Calculated properties

trigonal ReMo3S7Se [P3m1, no. 156] by LDA -> net spin moment 0.02 Bohr magnetons per atom
NaMnBi [P4/nmm] by GGA-PBE -> net spin moment 0.00 Bohr magnetons per atom
cubic RuZrBa2O6 [Fm-3m, no. 225] by r²SCAN -> net spin moment 0.20 Bohr magnetons per atom
spinel Cr2MgO4, under uniaxial strain of -2.4% in the [111] direction by SCAN (remark: not the ground state) -> net spin moment 0.86 Bohr magnetons per atom
trigonal Pb2Co2RuMn [P-3m1, no. 164], +1.5% strain along [1-100], no Poisson relaxation by revPBE -> net spin moment 0.95 Bohr magnetons per atom
cubic CoFePb2O6 [Fm-3m, no. 225] by r²SCAN -> net spin moment 0.60 Bohr magnetons per atom
tetragonal NiPd2Co [P4/mmm, no. 123], +3% isotropic strain within the (110) plane by GGA-PBE -> net spin moment 0.85 Bohr magnetons per atom
rhombohedral As2FeGaO6 [R3, no. 146], same cell size and shape as Sb2FeGaO6 by GGA-PBEsol -> net spin moment 0.50 Bohr magnetons per atom
VSnS4, sheet, -1% uniaxial strain in its plane, at right angles to a shortest lattice vector by GGA-PBEsol -> net spin moment 0.11 Bohr magnetons per atom
rhombohedral HfMnO3 [R3c, no. 161], +1.5% isotropic strain within the (0001) plane by PBEsol+U -> net spin moment 0.00 Bohr magnetons per atom
CeTe3, two-dimensional crystal by GGA-PBE (remark: doubtful) -> net spin moment 0.17 Bohr magnetons per atom
orthorhombic Co2CaNaF7 [Imma, no. 74] by PBE+U -> net spin moment 0.00 Bohr magnetons per atom
monoclinic MnCl2 [C2/m, no. 12], -3.6% biaxial strain parallel to (001), zero out-of-plane strain by HSE06 -> net spin moment 0.00 Bohr magnetons per atom
rhombohedral NiFeO3 [R-3, no. 148], +1% isotropic strain within the (10-10) plane by GGA-PBE -> net spin moment 0.00 Bohr magnetons per atom
hexagonal Ni3Co6GdAs5 [P63/mmc, no. 194] by PBE+U -> net spin moment 0.61 Bohr magnetons per atom
orthorhombic Mn2Zn2N [Cmmm, no. 65] by AM05 -> net spin moment 0.00 Bohr magnetons per atom
hexagonal CrSc2SiN4 [P-6m2, no. 187] by GGA-PBE -> net spin moment 0.41 Bohr magnetons per atom
tetragonal AlRuLa2O6 [P4/mmm, no. 123], pressure: 4 GPa by r²SCAN (remark: doubtful) -> net spin moment 0.08 Bohr magnetons per atom
tetragonal SnRuBa2O6 [P4/mmm, no. 123], under uniaxial strain of +1% in the [100] direction by GGA-PBE -> net spin moment 0.22 Bohr magnetons per atom
WVS2Se2 [P3m1] by HSE06 -> net spin moment 0.17 Bohr magnetons per atom
monoclinic CrPb3Ba4O12 [P2/m, no. 10] by r²SCAN -> net spin moment 0.10 Bohr magnetons per atom
trigonal CuCo2W [P3m1, no. 156] by r²SCAN -> net spin moment 0.81 Bohr magnetons per atom
Cu2NiSe3 [P-6m2] by HSEsol -> net spin moment 0.25 Bohr magnetons per atom
monoclinic FeCo3 [C2/m, no. 12] by GGA-PBE -> net spin moment 1.86 Bohr magnetons per atom